DFT results

Zn2MnSnO6 (space group R3, no. 146) was studied in r²SCAN+U+rVV10, where its volumetric mass density equals 6.36 g cm⁻³ and its energy relative to competing phases equals 56 meV per atom. Mg2Ti(CN2)N2 (space group C2/c, no. 15) was studied in r²SCAN+rVV10, where its volumetric mass density equals 3.42 g cm⁻³, its energy relative to competing phases equals 32 meV per atom and its cohesive energy equals 5.61 eV atom⁻¹.